Computed values

compound	space group	system	theory	remark	magnetic moment [μ_B/atom]
tetragonal Co2Na2K4O5	P42/mnm	-	DFT (r2SCAN)	-	0.00
tetragonal AlCuIrCo	I-4m2	-	WC	-	0.41
Bi2FeSe4	-	nanosheet, under an in-plane biaxial strain of +6%	DFT (LDA)	-	0.56
SnCu3O4	P2/m	at 1.5 GPa	DFT (r2SCAN)	-	0.12
orthorhombic SnFeCu2S4	Fmm2	+4.5% (100) biaxial strain	DFT (LDA)	-	0.00
cubic Mn3Pt	Pm-3m	-	WC	not the ground state	0.49
monoclinic NiPtFe2	P2/m	-	DFT-PBEsol	-	1.60
MnCo2NiB2	Cm	-	DFT-PBE	-	0.56
rhombohedral FeMn3Si4	R3	uniaxially strained by +2% along [0001]	SCAN	-	0.88
tetragonal NiPtFeCr	P4mm	-	DFT-PBEsol	-	0.87
Sr2Ca2Mn3F14	P-62m	-	DFT (r2SCAN)	-	0.24
Ba3Ni4Ge12Si4	I4/mmm	-	DFT-PBE	-	0.00
tetragonal ordered Sr0.5Ca0.5MnO3	P4/mmm	-	DFT (r2SCAN)	not the ground state	0.61
Ca4Mn2O7	Cmce	-	DFT (r2SCAN)	-	0.00
CeTe3	-	nanosheet, under an in-plane biaxial strain of +2%	DFT-PBE	-	0.17
HfVPtSe6	P3m1	-	DFT-PBE	-	0.14
tetragonal Bi2MnY	I4/mmm	+4.5% (100) biaxial strain	DFT-PBE	-	1.01
CrSi4NbN6	P-3m1	-	DFT (LDA)	-	0.27
VGa3O6	R3	-	PBE+U	-	0.00
orthorhombic ordered MnGa0.5Al0.5	Pmmm	-	DFT-PBEsol	-	1.21
Rb2ReF6	P-3m1	-	vdW-DF-C09	-	0.33
cubic ordered FeCoSb0.5As0.5	F-43m	-	DFT-PBE	-	1.27
trigonal ordered WVSe0.5Te3.5	P3m1	-	DFT-PBEsol	-	0.14
hexagonal Gd2O3	P-3m1	+2.4% uniaxial strain along [0001]	RPBE	-	2.80
orthorhombic VCuSSe	Pmm2	+0.5% (001) biaxial strain	AM05	-	0.50
tetragonal FeNaKF4	I4mm	-	vdW-DF2	-	0.00
tetragonal Tl2V3O8	P4bm	-	PBE+U	-	0.08
hexagonal CdNiCs6O2	P-6m2	-0.5% (10-10) biaxial strain	DFT-PBE	-	0.01
monoclinic Co4Fe3Mn	Cm	-	RPBE	-	2.19
tetragonal Ni4PtPd2Fe	P4mm	+2.25% axial strain along [001] at fixed cross-section	DFT-PBE	-	0.83
tetragonal V2SrC2	P4mm	moments aligned ferromagnetically	DFT-PBEsol	-	0.08
tetragonal NiMnInAl	P4/mmm	+3% (001) biaxial strain	DFT (LDA)	-	0.55